Computed values

rVV10 gives Sn4TeS7 (#42) a formation energy of -0.38 eV atom⁻¹. LDA gives FrLuS2 (francium lutetium sulfide) (#166) (remark: doubtful: it includes the strain energy of another functional's geometry) a formation energy of -1.87 eV atom⁻¹. optB88-vdW predicts that CoNi2Sb (P4/mmm) (remark: doubtful: it includes the strain energy of another functional's geometry) has a formation energy of -0.02 eV atom⁻¹. AM05 gives BiSbOS2 (#36) (remark: doubtful: it includes the strain energy of another functional's geometry) a formation energy of -0.54 eV atom⁻¹.